Simulation summary

Calculations on HfZrBr2Cl2 (P-6m2) (temperature: 300) with Boltzmann equation in PET-MAD (on a structure that the potential relaxed and DFT didn't) yield an average phonon thermal conductivity at 300 K from Boltzmann transport with an ML potential of 17.70 W m⁻¹ K⁻¹, a largest eigenvalue of the κ_l tensor at 300 K (MLIP + BTE) of 26.30 W m⁻¹ K⁻¹, a phonon thermal conductivity κ_ph in the direction where it is lowest, from the Boltzmann equation with an ML potential at 300 K of 0.50 W m⁻¹ K⁻¹, a lattice thermal conductivity anisotropy ratio κ_max/κ_min at 300 K (BTE, machine-learned potential) of 53.68, a mean lattice contribution to the thermal conductivity at 300 K with all elements monoisotopic (Boltzmann equation, machine-learnt potential) of 18.80 W m⁻¹ K⁻¹ and a mean ratio of phonon linewidth to phonon frequency at 300 K from the Boltzmann equation with MLIP force constants of 0.6 %.